First-principles data

With rev-vdW-DF2 on r2SCAN+rVV10 geometries, we obtain for one copper atom on free-standing monolayer 1H-WS2 with oxygen in place of one sulfur of the upper face (remark: the same calculation in r2SCAN+rVV10 missed its lab check) a binding energy (at its deepest site, against the free atom, positive if bound) of 1.08 eV, an energy relative to the free atom (at the transition state for passing through) of 3.83 eV, an energy relative to an adatom on the pristine sheet (at its deepest site) of 0.03 eV and an energy relative to an adatom on the pristine sheet (at the transition state for passing through) of 4.94 eV.
Calculations on single Cr atom on freestanding pristine monolayer 1T-PtS2 with RPBE on r2SCAN+rVV10 geometries (remark: the same calculation in r2SCAN+rVV10 missed its lab check) yield a binding energy (at its deepest site, against the free atom, positive if bound) of 2.49 eV and an energy relative to the free atom (at the transition state for passing through) of 0.02 eV.
Calculations on one H atom on free-standing monolayer h-BN with a four-atom hole (one N and its three neighbours) whose 6 rim atoms are replaced by O with HSE06-D3(BJ) on r2SCAN+rVV10 geometries (remark: barely checked against measurements) yield a binding energy (at its deepest site, against the free atom, positive if bound) of 0.03 eV, an energy relative to ½ H2 (at its deepest site) of 2.23 eV and an energy relative to an adatom on the pristine sheet (at its deepest site) of 0.00 eV.
Calculations on the complex formed by two interstitial nitrogen atoms in Al (Fm-3m, no. 225) (108-site supercell, 2.55 Å apart, sharing 2 host neighbours, each N beside 4 Al) with PBEsol on rescaled r2SCAN geometries (remark: not checked against measurements; takes r2SCAN's k-mesh correction, which is too large for this functional; the interaction reaches far, so further shells and periodic images may matter) yield a binding energy (positive if they attract) of -0.328 eV.